monoclinic zirconia, Mg_Zr-C_O complex, charge -1, spin 1/2, on the O site with 3 Zr at a mean 2.09 Å, about C1 symmetry, nucleus: Zr with 6 O at 2.10 to 2.29 Å and 1 C at 2.38 Å, 2.38 Å from the atom with the most spin by r2SCAN on HSE06 geometries (remark: this charge is never the stable one) => e²qQ/h (⁹¹Zr) -47.0 MHz, Voronoi spin population of the atom 0.088 electrons